Al2PAs (R3m), (11-20)-oriented surface, 11.8 Å thick; HSE06@PBE; EA: 4.17 eV
rock-salt ScN, (0 0 1)-oriented surface, 9.0 Å thick; GGA-PBE; EA: 3.44 eV
w-BN (P63mc), (10-10)-oriented surface, 6.6 Å thick; DFT-LDA; EA: 1.76 eV [expt.: BN (cubic, F-43m): electron affinity = -0.3 eV]
GeO (P4/nmm), two-dimensional structure, 5 monolayers; DFT-LDA; EA: 4.15 eV
zinc-blende ZnO, (1 1 0)-oriented surface, 9.8 Å thick; PBE+D3(BJ)+U; EA: 4.69 eV [expt.: ZnO (P63mc): electron affinity = 4.35 eV (approximate)]
InAlN2 (P3m1), (11-20)-oriented surface, 6.6 Å thick; GGA-PBEsol; EA: 4.33 eV
InGaSeTe (Cm), two-dimensional structure, layer count 1; DFT-LDA (remark: doubtful); EA: 4.34 eV
orthorhombic perovskite SrZrO3 (Pnma), (1 0 0)-oriented surface, 11.6 Å thick; PW91; EA: 2.01 eV